DFT results

Al₂Zn₃Se₆ in No. 5 by r²SCAN+rVV10, with faces that a learned potential relaxed and DFT didn't => 5 nm particle formation energy from slabs optimized with a machine learning potential rather than DFT -0.782 eV/atom
NiNbGe in No. 62 by r²SCAN, with faces that a learned potential relaxed and DFT didn't => 5 nm particle formation energy from slabs optimized with a machine learning potential rather than DFT -0.259 eV/atom
CuGePSe in No. 29 by r²SCAN+rVV10, with faces that a learned potential relaxed and DFT didn't => 5 nm particle formation energy from slabs optimized with a machine learning potential rather than DFT -0.102 eV/atom
CoTbSi in No. 129 by r²SCAN, with faces that a learned potential relaxed and DFT didn't => 5 nm particle formation energy from slabs optimized with a machine learning potential rather than DFT -0.502 eV/atom
GaRh₇ in No. 225, face: (1 0 0) by r²SCAN, with faces that a learned potential relaxed and DFT didn't => 5 nm particle formation energy from slabs optimized with a machine learning potential rather than DFT 0.109 eV/atom
V₃CaO₅ in No. 63 by r²SCAN, with faces that a learned potential relaxed and DFT didn't => 5 nm particle formation energy from slabs optimized with a machine learning potential rather than DFT -2.602 eV/atom
Nb5Mo in C2/m by r²SCAN+rVV10, with faces that a learned potential relaxed and DFT didn't => 5 nm particle formation energy from slabs optimized with a machine learning potential rather than DFT 0.333 eV/atom
In₃Ir₂Sc₃ in No. 189 by r²SCAN, with faces that a learned potential relaxed and DFT didn't => 5 nm particle formation energy from slabs optimized with a machine learning potential rather than DFT -0.514 eV/atom
NiBa₂Li₇N₄ in No. 44 by r²SCAN, with faces that a learned potential relaxed and DFT didn't => 5 nm particle formation energy from slabs optimized with a machine learning potential rather than DFT -0.393 eV/atom
AlY₄N₃ in No. 194, face: (0 0 1) by r²SCAN, with faces that a learned potential relaxed and DFT didn't => 5 nm particle formation energy from slabs optimized with a machine learning potential rather than DFT -1.286 eV/atom
Sn₃PtBa in No. 107, face: (0 0 1) by r²SCAN+rVV10, with faces that a learned potential relaxed and DFT didn't => 5 nm particle formation energy from slabs optimized with a machine learning potential rather than DFT -0.576 eV/atom
CoZr₃As₂ in No. 62 by r²SCAN, with faces that a learned potential relaxed and DFT didn't => 5 nm particle formation energy from slabs optimized with a machine learning potential rather than DFT -0.716 eV/atom